1. Pd5AgSi (P4/mmm), Cd substituting for Ag, 1 in 4: rev-vdW-DF2 (remark: doubtful: it includes the strain energy of another functional's geometry) substitution energy -0.9 eV
2. tetragonal Ir4ZrMg3 (P4/mmm, No. 123), point defect Ru_{Ir}, 1 of 16 replaced: PET-OMat-S (machine-learned potential) substitution energy 1.0 eV
3. alpha-Pt2Si, point defect Mg_{Si}, 1 of 8 replaced: optB86b-vdW (remark: doubtful: it includes the strain energy of another functional's geometry) substitution energy 0.5 eV
4. trigonal HgCd5Se6 (P31m, No. 157), point defect Au_{Cd} (site 2 of 2), 1 of 15 replaced: r2SCAN (remark: doubtful: it includes the strain energy of another functional's geometry) substitution energy 2.5 eV
5. beta-Ga2Se3 (Cc), I substituting for Se (site 2 of 3), 1 in 30: PBEsol (remark: doubtful) substitution energy 1.4 eV
6. tetragonal GaZrSe (P4/nmm, No. 129), point defect P_{Se}, 1 of 8 replaced: GAM substitution energy 0.2 eV
7. monoclinic Tl2TeCl2Br4 (C2/m, No. 12), point defect In_{Tl}, 1 of 8 replaced: MS1 (remark: doubtful: it includes the strain energy of another functional's geometry) substitution energy 0.6 eV
8. hexagonal ZnHf2C (P6_3/mmc, No. 194), point defect Si_{C}, 1 of 8 replaced: HSE06 (remark: doubtful: it includes the strain energy of another functional's geometry) substitution energy 3.2 eV